compound	symmetry	method	result
Eu2Cu12Zn3Ga2	R-3m, #166	PBE+U	formation energy -0.09 eV/atom
Zn2GeHfO6	R3, #146	PBE0	calculated band gap 5.37 eV